First-principles data

We ran r2SCAN on rhombohedral intermetallic Nb3V8Pt (space group R3m, #160) and found that its ΔE_f is -0.13 eV atom⁻¹.
When tetragonal In12GeBi3 (space group P4/mmm, #123) is calculated with r2SCAN, the ΔE_f is 0.07 eV atom⁻¹.